[r2SCAN on HSE06 geometries] monoclinic HfO2 (P21/c, #14), S–Ba complex (S_O–Ba_Hf), charge +1, spin 1/2, on the O site with 3 Hf at a mean 2.08 Å, about C1 symmetry, nucleus: O with 4 Hf at 2.12 to 2.29 Å and 1 O at 2.44 Å, 2.78 Å from the atom with the most spin (remark: this charge is never the stable one; in a test radical the isotropic part was over 25% off the all-electron value): ¹⁷O A_iso = -4.72 MHz, anisotropic part b of the ¹⁷O hyperfine interaction (A∥ = a_iso + 2b) = -2.48 MHz
[r2SCAN on HSE06 geometries] α-Al2O3 (R-3c, #167), interstitial Ag atom (Ag_i), charge 0, spin 1/2, about C3 symmetry, nucleus: O with 4 Al at 1.92 to 2.11 Å and 1 Ag at 2.27 Å, 4.03 Å from the atom with the most spin, mean of 3 alike (remark: this charge is never the stable one; in a test radical the isotropic part was over 25% off the all-electron value): ¹⁷O A_iso = -7.04 MHz, anisotropic part b of the ¹⁷O hyperfine interaction (A∥ = a_iso + 2b) = -1.24 MHz